DFT results

K3Y3USe8 (space group R-3m)
functional: r2SCAN+rVV10
ΔHf: -1.94 eV/atom

Y2Ag7Al3 (space group P2/m)
functional: DFT-r2SCAN
unscreened plasma frequency: 4.48 eV
rms Fermi velocity ⟨v_F²⟩^(1/2): 6.16 ×10⁵ m/s
product of resistivity and mean free path: 16.4 ×10⁻¹⁶ Ω m²
lowest free-carrier plasma energy: 3.93 eV
largest principal value of ωp: 5.14 eV
resistivity scaling figure of merit ρλ for the best axis: 12.7 ×10⁻¹⁶ Ω m²

C13H11ClO3S (space group P-1)
functional: r2SCAN+rVV10
Vzz(S): 8.30 ×10²¹ V/m²
ηQ(S): 0.13
modulus of the sulfur nuclear quadrupole coupling e²Qq/h: 13.9 MHz
frequency of the uppermost S NQR line: 6.98 MHz
Vzz(Cl): 35.8 ×10²¹ V/m²
ηQ(Cl): 0.13

LaIr (space group Cmcm), Mössbauer signal from 193Ir nuclei
functional: DFT-r2SCAN
δIS (Ir, rel. to Ir metal): 2.10 mm/s